DFT (PBEsol) run on Sr2BiI (R-3m) finished: elastic Debye temperature = 153.2 K
r2SCAN meta-GGA run on GaHfZr2N4 (P2/m), lattice parameters set to ScHfZr2N4 values finished: elastic Debye temperature = 516.7 K
DFT (PBEsol) run on chalcopyrite AgAlSe2 (I-42d) finished: elastic Debye temperature = 221.1 K
r2SCAN meta-GGA run on NbCoNi (Cmcm) finished: elastic Debye temperature = 436.6 K